{"compound": "one Ga atom filling a monovacancy 1.8 Å beneath the Cu(100) surface", "method": "rev-vdW-DF2", "Ga height above the topmost atoms of the clean surface [Å]": -1.71, "off-center displacement of Ga [Å]": 0.04, "d_min(Ga–Cu) [Å]": 2.54, "partial charge on Ga from Bader analysis [e]": 0.30, "max. host atom displacement [Å]": 0.07}
{"compound": "substitutional Ga on one Al site 4.0 Å below the Al-terminated Al3Ti(110) surface", "method": "rev-vdW-DF2", "Ga height above the topmost atoms of the clean surface [Å]": -3.96, "off-center displacement of Ga [Å]": 0.01, "d_min(Ga–Ti) [Å]": 2.67, "d_min(Ga–Al) [Å]": 2.87, "partial charge on Ga from Bader analysis [e]": -0.84, "max. host atom displacement [Å]": 0.03}